DFT results

compound	symmetry	method	mean distance from the Au site to its 10 nearest neighbours [Å]
CoAuNi2Si4	Pm	DFT (PBEsol)	2.611